compound, space group, case, theory, theoretical band gap [eV]
trigonal K₂Sn₂AsSb, P3m1, under uniaxial strain of +1% in the [11̄00] direction, DFT (PBE), 0.27
cubic ordered Al₀.₇₅In₀.₂₅N, P4̄3m, -, DFT (r2SCAN), 2.90